crystal & space group & case & method & Bader charge of O (ground state) [e] & change in the Bader charge of O (from the perfect crystal) [e] \\
\hline
alpha-quartz SiO2 & P3221 & interstitial Li, charge +1, atom: O with 2 Si at 1.65 Å and 1 Li at 1.98 Å, 2.0 Å from the defect & r2SCAN meta-GGA & -1.63 & -0.01 \\